Calculated properties

Crystal & Case & Theory & Remark & Metastable (6−/5−) defect level above the top of the valence band [eV] & Metastable (6−/5−) defect level below the bottom of the conduction band [eV] \\
\hline
ferroelectric orthorhombic hafnia & Ta$_\text{Hf}$–Si$_\text{Hf}$ pair & DFT-HSE06 & some electrons of Si_Hf–Ta_Hf(-6) may be the host's own; Si_Hf–Ta_Hf(-6) may not be converged; the host may rearrange around Si_Hf–Ta_Hf(-6) & 5.70 & 0.39 \\